DFT results

compound	symmetry	system	theory	result
skippenite (Bi2Se2Te)	R-3m	Si substituting for Se, 1 in 14	r²SCAN+D3(BJ)	a-axis lattice constant 4.233 Å; c-axis lattice parameter 29.33 Å; ⟨d$_{NN}$⟩ (dopant site, 3-fold coordination) 2.835 Å; per-atom volume change ΔV/V$_{0}$ -2.222 %
ordered Cs$_{0.25}$Rb$_{0.25}$Li$_{0.5}$Br	Imm2	-	DFT (PBEsol)	atomic volume 31.9 Å³/atom
NiPd$_{3}$Au$_{3}$In$_{2}$	Cm	-	DFT (PBEsol)	ΔE$_{f}$ -0.28 eV per atom
Mo$_{2}$Ru$_{3}$Ni$_{3}$	P-6m2	Ag$_\text{Ru}$, 1 in 9	DFT (r2SCAN)	a-axis lattice constant 5.369 Å; c-axis lattice parameter 4.190 Å; ⟨d$_{NN}$⟩ (dopant site, 12-fold coordination) 2.682 Å; per-atom volume change ΔV/V$_{0}$ 0.980 %
C15 TaV2	Fd-3m	Ru substituting for V, 1 in 16	hybrid DFT (HSE06)	substitution energy E$_{sub}$ -2.55 eV
SrCuCrAs$_{2}$	I-4m2	-	hybrid DFT (HSE06)	density of electronic states g(E) within roughly 0.2 eV on either side of the Fermi level 0.279 states/eV per atom; electron spin polarization in an energy window around E$_{F}$ 98.81 %; maximum site-projected spin moment 3.417 Bohr magnetons
KSn2I5	Fmmm	Al substituting for Sn, 1 in 8	hybrid DFT (HSE06)	substitution energy E$_{sub}$ 0.65 eV
ordered MoS$_{0.75}$Se$_{0.75}$Te$_{0.5}$	Cm	-	r²SCAN+D3(BJ)	a-axis lattice constant 26.71 Å; lattice constant b 3.305 Å; c-axis lattice parameter 5.718 Å